{"compound": "reaction Ti(NH3)Cp2* → Ti(NH2)Cp2* + H* on N/Ti-terminated TiN(100)", "method": "harmonic transition-state theory on optB88-vdW//rev-vdW-DF2", "remark": "the same calculation in rev-vdW-DF2 missed its lab check on barriers; the barrier may be far too high, as the path may not begin at the reactant's lowest pose", "lg(k_fwd/s⁻¹) at 200 °C": 4.9, "lg(k_fwd/s⁻¹) at 300 °C": 6.2, "lg(k_fwd/s⁻¹) at 400 °C": 7.2, "common logarithm of the rate constant of the back reaction in s⁻¹ per site, at 300 °C and unit coverages": -1.8}
{"compound": "diamond (110) face with all other surface sites capped by H atoms", "system": "reaction C2H2(g) → C2H2* (addition to dangling bonds; one C atom bonds to each site) at two top atoms that face each other across a trough (bare C and bare C), 1.07 nm² surface cell", "method": "r²SCAN+rVV10", "smaller of the two new C–C bond distances in the product structure [Å]": 1.51, "final-state C–C bond length for the longer of the two newly formed bonds [Å]": 1.51}